Calculated properties

A substitutional cobalt dopant in carbon (Fd-3m) (charge 0, spin 1/2, about C2v symmetry, nucleus: C with 4 C at 1.51 to 1.55 Å, 2.62 Å from the atom with the most spin, mean of 4 alike) was studied in HSE, where its ¹³C isotropic hyperfine parameter a_iso equals 10.5 MHz, its ¹³C anisotropic hyperfine parameter b (A∥ = a + 2b) equals 1.61 MHz, its local spin population from Voronoi analysis equals 0.012 electrons, its site-projected net spin of s character (PAW sphere) equals 0.002 electrons and its spin-up minus spin-down p occupation in the atom's PAW sphere equals 0.006 electrons.